DFT results

DFT-r2SCAN gives Ba2Mg6In (space group C2/m) an absorption cross section per unit volume of a small sphere in water from 400 to 700 nm of 20 μm²/μm³ and an absorption cross section per unit volume of a small sphere in water from 700 to 1350 nm of 4.8 μm²/μm³.

DFT-r2SCAN gives Zr3Ni2PtAl3 (space group P-62m) an ε_2^inter(3 eV) of 14 and an ε_2^inter(5 eV) of 9.0.

GW (G0W0 from r2SCAN) predicts that hexagonal monocalcium aluminate has a computed smallest valence-to-conduction band separation at the same k-point of 7.35 eV, a quasi-particle pole strength at the valence band top of 0.80 and a quasiparticle weight at the conduction band minimum of 0.86.

DFT-r2SCAN gives YScOsO6 (space group P-31c) a m(Os) of 0.93 Bohr magnetons and a m(O) of 0.07 Bohr magnetons.

DFT-r2SCAN predicts that Mg2Zr2Ir3 (space group R-3m) has a free-carrier plasma frequency of 4.01 eV, a Fermi velocity v_F (rms) of 4.86 ×10⁵ m/s, a resistivity–mean free path product (ρλ) of 15.6 ×10⁻¹⁶ Ω m², a minimum plasma frequency of 3.42 eV, a plasma frequency along the direction where it is highest of 4.28 eV and an electrical resistivity times electron mean free path (ρ·λ) for transport along the best axis of 13.8 ×10⁻¹⁶ Ω m².

DFT-r2SCAN predicts that the Mössbauer hyperfine parameters of 155Gd in Gd3Rh2Ag (space group P4/mmm) has a mean IS (vs. SmPd3 source) of 0.09 mm/s.

r2SCAN+U predicts that CeCr(AsO4)2 (space group P-3) has a V_zz(Cr) of -1.66 ×10²¹ V/m², a quadrupole asymmetry parameter for chromium of 0.00, an absolute value of the nuclear quadrupole coupling constant of chromium of 6.03 MHz, a highest NQR transition frequency for Cr of 3.02 MHz, a V_zz(As) of -2.89 ×10²¹ V/m² and a quadrupole asymmetry parameter for arsenic of 0.00.

r2SCAN+SOC gives Rb6MgS4 (space group P63mc) a spin-splitting energy ΔE (VB) of 0.00 meV and a CB spin splitting of 0.00 meV.

DFT-r2SCAN gives La2PtO4 (space group I4/mmm) a real part of the dielectric function at 633 nm of 5.6 and an imaginary relative permittivity (2nk) at 633 nm of 1.2.

DFT-r2SCAN predicts that VPd5Zn (space group P4/mmm) has a net magnetization of 0.00 μB per atom.

DFT-r2SCAN gives Th2Zn17-type Sm2Fe15Al2 a net non-4f magnetic moment of 36.91 μB per formula unit, a μ₀M (excl. 4f moments) of 1.59 T and a Fermi-level spin polarization in percent (4f moments excluded) of -51.

r2SCAN+rVV10 predicts that C2H6KN4O4P (space group Fdd2) has a bulk-to-shear modulus ratio of 2.20, a longitudinal wave velocity of 5.00 km/s, a shear-wave speed c_s of 2.66 km/s, an average sound speed v_avg of 2.97 km/s, a Debye temperature θ_D of 414 K and a theoretical minimum κ_L of 1.3 W/m·K.